Calculated properties

DFT (PBEsol) gives GB diffusion of Ru in the Σ5 (210)[001] symmetric tilt GB of fcc Ir (remark: the same calculation in r2SCAN missed its lab check) an activation energy for migration of the Ru–vacancy pair on Ir sites along [001] of 1.41 eV, an activation energy for migration of the Ru–vacancy pair on Ir sites along [1-20] of 1.79 eV, a Ru interstitial/interstitialcy migration energy, [001] direction of 1.41 eV and a Ru interstitial/interstitialcy migration energy, [1-20] direction of 1.63 eV.